compound, symmetry, case, method, remark, result
corundum (Al2O3), -, "Cl atom occupying an O lattice site next to a Ge atom occupying an Al lattice site, charge +1, spin 1/2, about C1 symmetry, nucleus: Cl with 3 Al at 2.12 to 2.25 Å and 1 Ge at 2.38 Å, part of the defect, 2.38 Å from the atom with the most spin", DD-PBE0 on HSE06 geometries, this charge is never the stable one; the isotropic part lacks core polarization, a_iso(³⁵Cl) 40.4 MHz; b(³⁵Cl) (with A∥ = a + 2b) 10.3 MHz
"Ru/Si-terminated CsCl-type RuSi(110) precovered with 14.4 Si per nm², with SiF4 adsorbed", -, slab cell with a surface area of 0.97 nm², RPBE//rev-vdW-DF2, the same calculation in rev-vdW-DF2 missed its lab check on clean surfaces, energy of adsorption (negative = exothermic) 0.09 eV; ΔE_ads relative to the clean surface (positive = weaker adsorption) -0.01 eV
CaO, "Fm-3m, no. 225", [110] tensile deformation with full transverse and shear relaxation, r2SCAN, past the first instability in r2SCAN, "lowest normal-mode frequency of a small supercell at tensile strain ε = 17.5% (centre-of-mass translations omitted, negative for an unstable mode) -3.16 THz; lowest normal-mode frequency of a small supercell at tensile strain ε = 20% (centre-of-mass translations omitted, negative for an unstable mode) -4.40 THz; lowest normal-mode frequency of a small supercell at tensile strain ε = 22.5% (centre-of-mass translations omitted, negative for an unstable mode) -5.29 THz"
dissociation of adsorbed Si3H8 into adsorbed SiH3SiH2SiH2 and H on CO-precovered Ni/Si-terminated NiSi(111) (8.6 CO/nm²), -, slab cell with a surface area of 1.16 nm², harmonic transition-state theory on rev-vdW-DF2, "this method missed its lab check on clean surfaces' barriers; the surface itself rearranges; the layer rearranges into a higher form than its reference, and a lower one may exist; the saddle is mainly another motion than the bond's breaking", "log10 of the rate constant of the forward reaction in s⁻¹ at 200 °C 1.0; log10 of the rate constant of the forward reaction in s⁻¹ at 300 °C 3.0; log10 of the rate constant of the forward reaction in s⁻¹ at 400 °C 4.3; log10 k_b (s⁻¹ per site, unit coverages) at 300 °C -0.2; base-10 logarithm of the reaction probability per incident gas molecule at 300 °C, if not blocked by the layer -10.2"
amorphous TiO2, -, "reaction Ti-O + H2S → Ti-SH + H-O of one molecule with one Ti-O bond, at one 2.08 Å bond picked for a low transition state and for a low product, with the attacked Ti bonded to 5 O, and the leaving O to 2 Ti at an angle of 143° to the bond", r2SCAN+rVV10, not checked against measurements; a learned potential made the glass; other bonds change too; the search is unsure in glasses with a metal; includes a lasting rearrangement of the glass, energy of the pre-reaction complex relative to the gas-phase molecule and the bare glass 0.32 eV
amorphous In-Ga oxide (In:Ga = 2:1), -, "O atom (bonded to 3 In and 1 Ga; to 2 In and 1 Ga without the defect; 2.91 Å from the defect) at an O vacancy holding one H (charge +1; as H on metal; the missing O was bonded to 1 In and 2 Ga; nearest metals In at 1.6 Å, Ga at 1.9 Å, Ga at 3.2 Å, In at 3.2 Å and Ga at 3.3 Å)", r2SCAN, "not checked against measurements; a learned potential made the glass; includes a lasting rearrangement of the glass; without the cell's charged background, about 0.2 eV higher per unit of positive charge; with the core hole its sign may differ", "O 1s binding energy shift without final-state effects, relative to the O average in the defect-free film 0.45 eV; initial-state contribution to the O 1s binding energy shift, referenced to the same atom with no defect present 0.31 eV"
clean Mo(110), -, "C atom (bonded to 3 H and C; one of 4 alike) of intact adsorbed Hf(NEtMe)4, 0.65 nm⁻² coverage", PBEsol ΔSCF on r2SCAN+rVV10 geometries, "not checked against measurements; a charge-transfer final state, so the main line may lie higher", "core-level C 1s binding-energy shift (relative to C bonded to 3 H and C in gaseous Hf(NEtMe)4, after adding the adsorbate-free surface's work function) -0.01 eV"
amorphous InGaZnO_x (In/Ga/Zn molar ratio 5/1/6), -, "O atom (bonded to 1 In and 3 Zn; 3.02 Å from the defect) at an O vacancy holding one H (charge -1; as H on metal; the missing O was bonded to 2 In and 2 Zn; nearest metals Zn at 2.0 Å, In at 2.0 Å, Zn at 2.2 Å, In at 2.4 Å and Zn at 3.1 Å)", HSE06 on r2SCAN geometries, "such values missed their lab check; a learned potential made the glass; it may ionize in a larger cell; metals trap two of the electrons, and in HSE06 such forms are almost never as stable as charge +1", electric quadrupole coupling constant C_Q of the O-17 nucleus -1.99 MHz
w-AlN, -, "Mg atom occupying an Al lattice site next to an Al-site vacancy, N↑ − N↓ equivalent to 2 μB at q = +2 and 1 μB at q = +1, higher-lying local minimum at q = +1", DD-r2SCAN + one-dimensional multiphonon theory with HSE06 coupling, "the same atoms are lower as another defect; one charge is never the lowest (negative U); from an extrapolated curve; such values missed their lab check badly, and real capture can be far faster", direct MPE hole capture cross section at room temperature (initial charge +1) 1.4e-18 cm²
zincblende GaAs, -, "O atom occupying an As lattice site next to a Si atom occupying a Ga lattice site, charge +2, Cs symmetry, local vibrational mode: the 4th highest of 4", r2SCAN, -, harmonic frequency 329 cm⁻¹; ω_harm (defect ²⁸Si → ³⁰Si) 322 cm⁻¹; harmonic vibrational frequency with ¹⁸O substituted for ¹⁶O at the defect O atom 325 cm⁻¹
"Ge(110), with one H on each top Ge atom", -, "etch step (*Ge)(*GeH)2Ge• + C2F6(g) → (*Ge)(*GeH)2GeF + CF3(CF2)(g) (the dangling bond taking F from C2F6), 1.36 nm² cell", r2SCAN+rVV10, "its k-points omit Γ, so the gap may be too wide", lowest unoccupied energy level of the slab relative to vacuum after the reaction step and removal of any gaseous product -3.05 eV
MgF2, "P42/mnm, no. 136", "rutile-type, [100] uniaxial tension, all other stress components relaxed", r2SCAN, -, relative change in volume ΔV/V_0 under 1% tensile strain 0.3 %; relative change in volume ΔV/V_0 under 2.5% tensile strain 0.6 %; relative change in volume ΔV/V_0 under 5% tensile strain 1.2 %; relative change in volume ΔV/V_0 under 7.5% tensile strain 1.8 %; relative change in volume ΔV/V_0 under 10% tensile strain 2.5 %; relative change in volume ΔV/V_0 under 12.5% tensile strain 3.1 %
unsupported (101) nanosheet comprising 8 cationic layers of orthorhombic Pca21-HfO2, -, "biaxially strained by +1.5%, bare surfaces, polar axis [001]", r2SCAN+rVV10, this method missed its lab check; it may have no barrier to the lower form; only metastable, interlayer relaxation between cation layers 7 and 8 relative to the bulk (numbered from the positive polar surface) -19.6 %
monoclinic ZrO2, "P21/c, no. 14", "C atom occupying an O lattice site next to a La atom occupying a Zr lattice site, charge 0, spin 1/2, on the O site with 4 Zr at a mean 2.21 Å, about C1 symmetry, nucleus: O with 4 Zr at 2.20 to 2.24 Å, 2.72 Å from the atom with the most spin", HSE06, -, "¹⁷O isotropic hyperfine coupling constant -4.80 MHz; axial component of the ¹⁷O hyperfine tensor, (A∥ − A_iso)/2 -2.24 MHz; ¹⁷O C_Q 0.69 MHz; η_Q 0.59; Voronoi spin population of the atom 0.013 electrons; PAW-sphere s spin population of the atom 0.001 electrons"
β-Ga2O3, "C2/m, no. 12", "Ir atom occupying a Ga lattice site, charge +2, spin 1, on the Ga site with 6 O at a mean 2.00 Å, about Cs symmetry, nucleus: Ga with 4 O at 1.81 to 1.94 Å, 3.39 Å from the atom with the most spin", DD-PBE0 on HSE06 geometries, -, C_Q(⁶⁹Ga) 31.4 MHz; Voronoi spin population of the atom 0.005 electrons
an O vacancy with added H near the interface of monoclinic HfO2(001) on amorphous SiO2, -, 2.5 Å into the monoclinic HfO2 from interface 1, r2SCAN, one site in one model; not checked against measurements, "E_b(H) at constant q = 0 (vs. free H atom, E_b > 0 means bound) 2.58 eV"
a Si dangling bond (backed by two C and one O) near the interface of SiO2 on 3C-SiC(001), -, "0.8 Å into the 3C-SiC from interface 1, total charge +1, reaction: Si-H + H on an anion → bare Si + H2", HISS, one path at one site in one model; a higher saddle may be missing; the same calculation in HSE06 missed its lab check, "energy of the transition state relative to the neutral dangling bond alone, H2 in the gas and a hole at the valence edge of 3C-SiC -0.97 eV"
ScF3(100) at its fivefold site, -, "ligand transfer F* + AlCl(CH3)2 → Cl* + AlF(CH3)2, which hands Cl to a top Sc atom (originally bonded to 5 F; already with 1 Cl in place of as many F), 1.62 nm² cell", ωB97M-V//r2SCAN+rVV10, r2SCAN+rVV10 missed its lab check on barriers; a higher saddle may lie on the way; a lower path may exist; other bonds change too; the saddle covers only part of the step; the saddle may be that of another motion, ΔE‡ relative to the adsorbed state 1.08 eV; E_TS relative to the separated reactants -1.15 eV; reverse reaction barrier with the products still adsorbed 0.54 eV
oxidative addition reaction CoCl2 + H2O → CoH(OH)Cl2 in the gas phase, -, -, CCSD(T)//ωB97X-D3(BJ), "the same calculation in ωB97M-V missed its lab check on transition metals' reaction enthalpies; a large T1 diagnostic; a species has a lower, rearranged form", enthalpy change of the reaction at 298 K 196.8 kJ/mol
the reaction Ti(CH3)(Cp)* → Ti(CH3)* + (Cp)* on Si/Ti-terminated Ti5Si3(0001), -, -, RPBE//rev-vdW-DF2, the program warned about an electronic state; the saddle has no imaginary mode on a rigid slab, activation energy (E_a) relative to the adsorbed reactant state 0.88 eV
c-Si, -, "substitutional N next to Ni at an interstitial site, overall spin moment 1 μB when the defect charge is 0, 0 μB when it is -1", HSE06, "from an extrapolated curve; such barriers missed their lab check, and real ones can be far lower", "classical hole trapping barrier from configuration-coordinate potential energy curves, defect charge -1 before capture 0.30 eV"
ZrSiO4 in non-crystalline form, -, "reaction Si-O + NH3 → Si-NH2 + H-O of one molecule with one Si-O bond, at a representative 1.64 Å Si–O bond, with the attacked Si coordinated by 4 O, and the leaving O by 1 Si and 2 Zr at 113° and 132° to that bond", transition-state theory on r2SCAN+rVV10, "not checked against measurements; a learned potential made the glass; other bonds change too; may be several orders of magnitude too high; the search is unsure in glasses with a metal; rough, as the saddle's unstable mode wasn't resolved; no tunnelling or back reaction", log10 of the number of reactions per bond per second at 25 °C when equilibrated with the gas at 1 bar -41.2
amorphous InGaZnO_x (In/Ga/Zn molar ratio 1/3/6), -, "Zn atom (bonded to 4 O; 3.49 Å from the defect) at an O vacancy holding one H (charge +1; as H on metal; the missing O was bonded to 1 Ga and 2 Zn; nearest metals Zn at 1.8 Å, Ga at 1.8 Å, Ga at 2.8 Å, Zn at 2.9 Å and Zn at 3.4 Å)", HSE06 on r2SCAN geometries, such values missed their lab check; a learned potential made the glass, ⁶⁷Zn quadrupolar coupling constant C_Q 24.8 MHz
a single Mg adatom on Al(111), -, unreacted with the surface, RPBE, the same calculation in r2SCAN+rVV10 missed its lab check, single-atom adsorption strength relative to the gas-phase atom (higher = more strongly bound) 0.81 eV